Within r2SCAN, a Hg_Zr center in monoclinic zirconium dioxide (P2_1/c, monoclinic) (charge -2, atom: Zr with 7 O at 1.96 to 2.33 Å, 3.9 Å from the defect) is found to have a ground-state Bader charge of Zr of 2.63 e and a Zr Bader charge variation ΔQ with respect to the perfect lattice of -0.03 e.
Within HISS, a Mn_Si center in β-silicon nitride (net spin 4 μB at charge -1 and 5 μB at charge -2) (remark: this method missed its lab check) is found to have an ε(−/2−) − E_v of 3.12 eV and an E_c − ε(−/2−) of 3.50 eV.
An O atom (bonded to 3 In and 1 Zn at 2.01 to 2.27 Å) in amorphous In-Ga-Zn oxide (In:Ga:Zn = 2:1:1) (defect-free, quenched sample 4) was studied in LAK on r²SCAN geometries (remark: such values missed their lab check; a learned potential made the glass), where its C_Q(¹⁷O) equals 1.10 MHz.
Within PBEsol, CaPd2P2 (I4/mmm) (remark: not checked against measurements) is found to have a (ħω_p,a)² of 20.0 eV² and a square of the intraband plasma energy along the c axis of 37.5 eV².